{"formula": "DyRbSe2", "sg": "R-3m", "xc": "hybrid DFT (HSE06)", "largest spin moment on one atom [μB]": 4.881}
{"formula": "Mg4CuGa", "sg": "I422", "xc": "r²SCAN-L", "remark": "doubtful: it includes the strain energy of another functional's geometry", "formation energy [eV/atom]": -0.10}
{"formula": "CrB-type MnB", "case": "+1.6% biaxial strain in (010), no Poisson relaxation", "xc": "PBEsol+DMFT", "largest lasting moment of a d shell in the paramagnet [μB]": 1.210, "largest instantaneous moment of a d shell [μB]": 2.217, "mass enhancement of the quasiparticles": 3.018}
{"formula": "molysite (FeCl3)", "sg": "R-3", "xc": "HSEsol", "remark": "not the ground state", "net magnetic moment [μB/atom]": 1.25}
{"formula": "Sc2Mn3Fe", "sg": "P63/mmc", "xc": "DFT (PBEsol)", "bulk modulus [GPa]": 179}
{"formula": "MgCdHgSe3", "sg": "C222_1", "xc": "DFT (PBEsol)", "hole mass (harmonic mean over directions) [m_e]": 0.185, "shear modulus (Hill average) [GPa]": 14.77, "Young's modulus (Hill average) [GPa]": 40.32, "Poisson's ratio (Hill average)": 0.365, "longitudinal speed of sound in a polycrystal [km/s]": 3.486}
{"formula": "ZrTeSe4", "sg": "C2/m", "case": "(100)-plane biaxial strain: -3%", "xc": "HSE06+D3", "lattice constant a [Å]": 14.30, "lattice constant b [Å]": 3.723, "lattice constant c [Å]": 6.577, "density [g/cm³]": 5.704, "mean distance to the nearest neighbour [Å]": 2.684, "shortest distance from Te to its first shell of neighbours [Å]": 2.728}
{"formula": "Cd5Hg2Te7", "sg": "R3m", "case": "(0001)-plane biaxial strain: -1.5%", "xc": "DFT (PBEsol)", "energy relative to the unstrained cell [meV/atom]": 3.884, "mean in-plane stress, positive in tension [GPa]": -1.138}
{"formula": "TiCrIrZn", "sg": "F-43m", "case": "[001] axis strained by -3%, remaining dimensions unchanged", "xc": "DFT (PBEsol)", "density of states within about 0.2 eV of the Fermi level [states/eV per atom]": 0.277, "mean Fermi velocity [10⁵ m/s]": 2.251, "spin polarisation near the Fermi level [%]": -69.00, "largest spin moment on one atom [μB]": 2.756, "magnetocrystalline anisotropy (positive for an easy axis) [meV/atom]": -0.089, "magnetocrystalline anisotropy per volume (positive for an easy axis) [MJ/m³]": -1.071}
{"formula": "C6H5NTe3", "sg": "P2_1/m", "case": "under 1 GPa", "xc": "r²SCAN+D3(BJ)", "volume [Å³/atom]": 13.9}
{"formula": "SiSb4Te7", "sg": "P-3m1", "case": "(0001)-plane biaxial strain: -1.2%", "xc": "r²SCAN+rVV10", "lattice constant a [Å]": 4.200, "lattice constant c [Å]": 24.40, "density [g/cm³]": 6.274, "mean distance to the nearest neighbour [Å]": 2.979, "shortest distance from Te to its first shell of neighbours [Å]": 2.907, "longest distance from Te to its first shell of neighbours [Å]": 3.175}
{"formula": "ordered In0.5Al0.5P0.5As0.5", "sg": "R3m", "xc": "DFT (PBEsol)", "calculated band gap [eV]": 0.69}